Calculations on neutral Sr_Pt in trigonal PtIrSr6 in No. 163 (32-atom cell, from the pure elements) with SCAN+rVV10 (remark: doubtful: it includes the strain energy of another functional's geometry) yield a formation energy of 3.26 eV.
With HSE06, we obtain for neutral O_i in monoclinic SiP2O7 in No. 14 (40-atom cell) a largest host-atom relaxation distance of 0.811 angstrom.
With HSEsol, we obtain for trigonal V3Nb2HfN6 in No. 156 a near-Fermi-level density of states (DOS, window half-width ≈ 0.4 eV) of 0.204 states/eV per atom.
Calculations on neutral H_i in tetragonal InPd2O4 in No. 88 (28-atom cell, from the pure elements) with PET-OMAD-S (machine-learned potential) yield a formation energy of -0.70 eV.